Calculated properties

According to r²SCAN, Ru₂As₃P (#6) has an electron effective mass m* along a direction tilted 5° from the reciprocal axis a* of 0.49 m_e, an effective mass of electrons along the crystallographic b axis of 0.70 m_e and an electron effective mass in a direction tilted 5 degrees from the c axis of 2.0 m_e.

At the r²SCAN level, TbCuPb (P63mc) shows a ⟨ε2^inter⟩ (800–2500 nm) of 14.

According to r²SCAN+rVV10 shifted to the HSE06 gap, AgSeO3 (C2/m) has a calculated absorption threshold measured from the band-gap energy of 0.00 eV, a threshold energy for direct absorption of 10 per micrometer of 1.66 eV, a coefficient of direct absorption for 589 nm light of 30 per μm and a maximum theoretical PV efficiency for a 0.5-micrometer-thick absorber (direct absorption only) of 27.0 %.

According to r²SCAN+U, Na2NiAlO4 (P2/m) has a ΔHf of -2.10 eV per atom.

According to r²SCAN+U, WP₃O₉ (#9) has an opposite-spin valence band edge below the VBM of 2.68 eV and an opposite-spin conduction band edge above the CBM of 0.28 eV.

At the r²SCAN level, Tl₃NpO₆ (#225) shows an effective mass of electrons of 17.00 m_e.

According to r²SCAN, Sc4CoNi2Cu (R-3m) has a bulk modulus B of 104 GPa.

At the r²SCAN level, MnNi₄Ga (#12) shows a G-modulus of 73.6 GPa, a Young's modulus (Y) of 195 GPa, a Poisson's coefficient ν of 0.32, a density of 8.75 g/cm3, an inverse volume compressibility of 183 GPa and a universal elastic anisotropy (AU) of 1.8.